| crystal | case | theory | remark | shortest bond from adsorbate C to surface Ru [Å] | largest change in Hf-C bond length on adsorption [Å] | largest change in C-C bond length on adsorption [Å] | largest change in Hf-O bond length on adsorption [Å] |
|---|---|---|---|---|---|---|---|
| Hf(MeCp)2Me(OMe) adsorbed on bare Ru(0001) | coverage 0.63 per nm², intact | r2SCAN+rVV10 | partly dissociated, with a bond stretched by over 18%; at best metastable, as a reacted form is lower in r2SCAN+rVV10 | 2.16 | 0.646 | 0.085 | -0.036 |